Simulation summary

* loss of one F atom from adsorbed IrF6 to the Ir(111) surface, leaving IrF5* and F*, at a fluorine precoverage of 5.8 atoms per nm², in-plane cell area 1.03 nm²: harmonic transition-state theory on RPBE//rev-vdW-DF2 (remark: may be too fast, as any rise to the separated fragments isn't counted) log10 of the rate constant of the forward reaction in s⁻¹ at 200 °C 8.0, log10 of the rate constant of the forward reaction in s⁻¹ at 300 °C 8.8, log10 of the rate constant of the forward reaction in s⁻¹ at 400 °C 9.4, log10 of the reactive sticking probability at 300 °C, assuming no blocking by the layer -1.5
* reaction Ru(CH2CHCHCH2)(PhEt)* → Ru(cyclo[C(CHCH3)CHCHCHCHCH])(CH2CHCHCH2)* + H* on Ru(0001) precovered with 0.6 PhEt per nm², 1.59 nm² cell, PhEt: ethylbenzene: harmonic transition-state theory on r2SCAN+rVV10//rev-vdW-DF2 (remark: the same calculation in rev-vdW-DF2 missed its lab check on clean surfaces' barriers; may be too fast, as any rise to the separated fragments isn't counted) log10 of the rate constant of the forward reaction in s⁻¹ at 200 °C 10.4, log10 of the rate constant of the forward reaction in s⁻¹ at 300 °C 10.9, log10 of the rate constant of the forward reaction in s⁻¹ at 400 °C 11.2, log10 of the reactive sticking probability at 300 °C, assuming no blocking by the layer 0.0
* the reaction Cu(CH3CH(CH2)CH3)* → Cu(CH3C(CH2)CH3)* + H* on Al-terminated θ-CuAl2(001): harmonic transition-state theory on RPBE//rev-vdW-DF2 (remark: the barrier may be too low, as DFT didn't follow the whole path) log10 of the rate constant of the forward reaction in s⁻¹ at 200 °C 5.0, log10 of the rate constant of the forward reaction in s⁻¹ at 300 °C 6.4, log10 of the rate constant of the forward reaction in s⁻¹ at 400 °C 7.4, log10 kb (s⁻¹ per site, unit coverages) at 300 °C 7.5
* the reaction Ni(CH2CHCH)* → Ni* + CH2CHCH* on Ni-terminated δ-Ni2Si(100) (axes b < a < c): harmonic transition-state theory on rev-vdW-DF2 (remark: this method missed its lab check on barriers; the saddle has no imaginary mode on a rigid slab) log10 of the rate constant of the forward reaction in s⁻¹ at 200 °C 8.6, log10 of the rate constant of the forward reaction in s⁻¹ at 300 °C 9.4, log10 of the rate constant of the forward reaction in s⁻¹ at 400 °C 9.9, log10 kb (s⁻¹ per site, unit coverages) at 300 °C 10.9
* AlH2F* dissociation to AlH2* + F* on the CoAl(110) surface exposing both Al and Co: harmonic transition-state theory on rev-vdW-DF2 (remark: this method missed its lab check on barriers) log10 of the rate constant of the forward reaction in s⁻¹ at 200 °C -2.5, log10 of the rate constant of the forward reaction in s⁻¹ at 300 °C 0.0, log10 of the rate constant of the forward reaction in s⁻¹ at 400 °C 1.8, log10 kb (s⁻¹ per site, unit coverages) at 300 °C 12.3, log10 of the reactive sticking probability at 300 °C 0.0
* W–ring bond cleavage in adsorbed W(cyclo[CCHCHCHCH]) on W(110), giving W* and cyclo[CCHCHCHCH]*: harmonic transition-state theory on r2SCAN+rVV10//rev-vdW-DF2 (remark: the same calculation in rev-vdW-DF2 missed its lab check on barriers; no saddle, and the path may rise further) log10 of the rate constant of the forward reaction in s⁻¹ at 200 °C 7.8, log10 of the rate constant of the forward reaction in s⁻¹ at 300 °C 8.5, log10 of the rate constant of the forward reaction in s⁻¹ at 400 °C 9.1, log10 kb (s⁻¹ per site, unit coverages) at 300 °C 8.3
* fragmentation of Ti(CH3CH(CH2)CH3)Br3 into TiBr3 and CH3CH(CH2)CH3 (all adsorbed) on the aluminum-terminated (110) facet of Al3Ti: harmonic transition-state theory on RPBE//rev-vdW-DF2 log10 of the rate constant of the forward reaction in s⁻¹ at 200 °C 9.5, log10 of the rate constant of the forward reaction in s⁻¹ at 300 °C 10.1, log10 of the rate constant of the forward reaction in s⁻¹ at 400 °C 10.5
* reaction CH* → C* + H* on Si-terminated C49-TiSi2(021) (axes a < c < b): harmonic transition-state theory on r2SCAN+rVV10//rev-vdW-DF2 (remark: the same calculation in rev-vdW-DF2 missed its lab check on barriers) log10 of the rate constant of the forward reaction in s⁻¹ at 200 °C -3.3, log10 of the rate constant of the forward reaction in s⁻¹ at 300 °C -0.5, log10 of the rate constant of the forward reaction in s⁻¹ at 400 °C 1.6, log10 kb (s⁻¹ per site, unit coverages) at 300 °C 0.5
* cyclo[CH2CHCHCHCHCH]* → C6H6* + H* on Ni(111): harmonic transition-state theory on rev-vdW-DF2 (remark: this method missed its lab check on barriers) log10 of the rate constant of the forward reaction in s⁻¹ at 200 °C 10.5, log10 of the rate constant of the forward reaction in s⁻¹ at 300 °C 11.0, log10 of the rate constant of the forward reaction in s⁻¹ at 400 °C 11.3, log10 kb (s⁻¹ per site, unit coverages) at 300 °C 4.0
* reaction cyclo[CH2CH2CHCHCH]* → CpH* + H* on Sc/Si-terminated ScSi(010) (axes c < a < b): harmonic transition-state theory on optB88-vdW//rev-vdW-DF2 (remark: the same calculation in rev-vdW-DF2 missed its lab check on barriers; the barrier may be too low, as DFT didn't follow the whole path) log10 of the rate constant of the forward reaction in s⁻¹ at 200 °C 5.1, log10 of the rate constant of the forward reaction in s⁻¹ at 300 °C 6.4, log10 of the rate constant of the forward reaction in s⁻¹ at 400 °C 7.3, log10 kb (s⁻¹ per site, unit coverages) at 300 °C 6.0
* reaction Ti(cyclo[CCHCHCHCH])Cl3* → TiCl3* + cyclo[CCHCHCHCH]* on Al-terminated γ-TiAl(110): harmonic transition-state theory on r2SCAN+rVV10//rev-vdW-DF2 (remark: the same calculation in rev-vdW-DF2 missed its lab check on barriers; the slab's lower magnetic state isn't used) log10 of the rate constant of the forward reaction in s⁻¹ at 200 °C 6.5, log10 of the rate constant of the forward reaction in s⁻¹ at 300 °C 7.7, log10 of the rate constant of the forward reaction in s⁻¹ at 400 °C 8.5
* dissociation of adsorbed IrCl2 into adsorbed IrCl and an adsorbed Cl atom on Si-terminated IrSi(011) (axes b < a < c): harmonic transition-state theory on rev-vdW-DF2 (remark: this method missed its lab check on barriers; the saddle has no imaginary mode on a rigid slab) log10 of the rate constant of the forward reaction in s⁻¹ at 200 °C 12.3, log10 of the rate constant of the forward reaction in s⁻¹ at 300 °C 12.4, log10 of the rate constant of the forward reaction in s⁻¹ at 400 °C 12.4, log10 kb (s⁻¹ per site, unit coverages) at 300 °C 7.4
* loss of one Cl atom from adsorbed AlCl2 to the surface, forming AlCl* and Cl*, on Al-terminated RuAl(100): harmonic transition-state theory on optB88-vdW//rev-vdW-DF2 (remark: the same calculation in rev-vdW-DF2 missed its lab check on barriers) log10 of the rate constant of the forward reaction in s⁻¹ at 200 °C 9.5, log10 of the rate constant of the forward reaction in s⁻¹ at 300 °C 10.1, log10 of the rate constant of the forward reaction in s⁻¹ at 400 °C 10.5, log10 kb (s⁻¹ per site, unit coverages) at 300 °C 10.0
* Co(CH2CHCH2)(CO)(ads) → Co(CO)(ads) + CH2CHCH2(ads) on mixed-terminated (Co/Si) CoSi(100): harmonic transition-state theory on RPBE//rev-vdW-DF2 (remark: the saddle has no imaginary mode on a rigid slab) log10 of the rate constant of the forward reaction in s⁻¹ at 200 °C 4.7, log10 of the rate constant of the forward reaction in s⁻¹ at 300 °C 6.3, log10 of the rate constant of the forward reaction in s⁻¹ at 400 °C 7.4, log10 kb (s⁻¹ per site, unit coverages) at 300 °C 8.1
* splitting of surface-bound Ir(CH3NC(CH3)NCH2)(CO)2 into Ir(CO)2 and CH3NC(CH3)NCH2 adsorbates on the aluminum/iridium-terminated (110) face of IrAl: harmonic transition-state theory on r2SCAN+rVV10//rev-vdW-DF2 (remark: the same calculation in rev-vdW-DF2 missed its lab check on barriers) log10 of the rate constant of the forward reaction in s⁻¹ at 200 °C 6.5, log10 of the rate constant of the forward reaction in s⁻¹ at 300 °C 7.5, log10 of the rate constant of the forward reaction in s⁻¹ at 400 °C 8.2, log10 kb (s⁻¹ per site, unit coverages) at 300 °C 0.8
* SiH* dissociation to H* + Si* over Si-terminated NbSi2(10-12): harmonic transition-state theory on r2SCAN+rVV10//rev-vdW-DF2 (remark: the same calculation in rev-vdW-DF2 missed its lab check on barriers) log10 of the rate constant of the forward reaction in s⁻¹ at 200 °C 4.4, log10 of the rate constant of the forward reaction in s⁻¹ at 300 °C 6.0, log10 of the rate constant of the forward reaction in s⁻¹ at 400 °C 7.2, log10 kb (s⁻¹ per site, unit coverages) at 300 °C 6.1
* Mo(CO)5* → Mo(CO)4* + CO* on Mo(111): harmonic transition-state theory on r2SCAN+rVV10//rev-vdW-DF2 (remark: the same calculation in rev-vdW-DF2 missed its lab check on barriers) log10 of the rate constant of the forward reaction in s⁻¹ at 200 °C 10.6, log10 of the rate constant of the forward reaction in s⁻¹ at 300 °C 11.0, log10 of the rate constant of the forward reaction in s⁻¹ at 400 °C 11.3, log10 kb (s⁻¹ per site, unit coverages) at 300 °C 1.7
* fragmentation of adsorbed SiHOH into OH and SiH adspecies on Si-terminated Mo5Si3(110): harmonic transition-state theory on RPBE//rev-vdW-DF2 log10 of the rate constant of the forward reaction in s⁻¹ at 200 °C 2.0, log10 of the rate constant of the forward reaction in s⁻¹ at 300 °C 3.7, log10 of the rate constant of the forward reaction in s⁻¹ at 400 °C 5.0, log10 kb (s⁻¹ per site, unit coverages) at 300 °C 6.4
* the reaction SiCl2F2* → SiClF2* + Cl* on Si-terminated MnP-type RhSi(011) (axes b < a < c): harmonic transition-state theory on rev-vdW-DF2 (remark: this method missed its lab check on barriers) log10 of the rate constant of the forward reaction in s⁻¹ at 200 °C 4.7, log10 of the rate constant of the forward reaction in s⁻¹ at 300 °C 6.1, log10 of the rate constant of the forward reaction in s⁻¹ at 400 °C 7.0, log10 kb (s⁻¹ per site, unit coverages) at 300 °C -5.4, log10 of the reactive sticking probability at 300 °C -7.1
* the reaction N(CH3)3* → CH3N(CH2)CH3* + H* on Al/Rh-terminated RhAl(110): harmonic transition-state theory on rev-vdW-DF2 (remark: this method missed its lab check on barriers) log10 of the rate constant of the forward reaction in s⁻¹ at 200 °C 5.5, log10 of the rate constant of the forward reaction in s⁻¹ at 300 °C 6.7, log10 of the rate constant of the forward reaction in s⁻¹ at 400 °C 7.6, log10 kb (s⁻¹ per site, unit coverages) at 300 °C 5.8, log10 of the reactive sticking probability at 300 °C -1.7
* the reaction CH3CHCH* → CH3CHC* + H* on Co(0001): harmonic transition-state theory on rev-vdW-DF2 (remark: this method missed its lab check on barriers) log10 of the rate constant of the forward reaction in s⁻¹ at 200 °C 11.3, log10 of the rate constant of the forward reaction in s⁻¹ at 300 °C 11.7, log10 of the rate constant of the forward reaction in s⁻¹ at 400 °C 11.9, log10 kb (s⁻¹ per site, unit coverages) at 300 °C 8.4
* CH3CCHCCH2* dissociation to CH2CCHCCH2* + H* on the NiAl(110) surface exposing both Al and Ni: harmonic transition-state theory on RPBE//rev-vdW-DF2 log10 of the rate constant of the forward reaction in s⁻¹ at 200 °C 5.2, log10 of the rate constant of the forward reaction in s⁻¹ at 300 °C 6.5, log10 of the rate constant of the forward reaction in s⁻¹ at 400 °C 7.4, log10 kb (s⁻¹ per site, unit coverages) at 300 °C 8.3
* surface reaction Al(Me-amd)(C2H5)(ads) → Al(Me-amd)(ads) + C2H5(ads) on Al3Sc(111) (Al/Sc termination), Me-amd: N,N'-dimethylacetamidinate: harmonic transition-state theory on rev-vdW-DF2 (remark: this method missed its lab check on barriers) log10 of the rate constant of the forward reaction in s⁻¹ at 200 °C 1.4, log10 of the rate constant of the forward reaction in s⁻¹ at 300 °C 3.5, log10 of the rate constant of the forward reaction in s⁻¹ at 400 °C 4.9, log10 kb (s⁻¹ per site, unit coverages) at 300 °C 7.8
* the reaction cyclo[CH2CH2CH2CHCH]* → cyclo[CH2CH2CHCHCH]* + H* on Si-terminated Mo3Si(110): harmonic transition-state theory on optB88-vdW//rev-vdW-DF2 (remark: the same calculation in rev-vdW-DF2 missed its lab check on barriers) log10 of the rate constant of the forward reaction in s⁻¹ at 200 °C 5.7, log10 of the rate constant of the forward reaction in s⁻¹ at 300 °C 7.0, log10 of the rate constant of the forward reaction in s⁻¹ at 400 °C 8.0, log10 kb (s⁻¹ per site, unit coverages) at 300 °C 8.7, log10 of the reactive sticking probability at 300 °C -3.9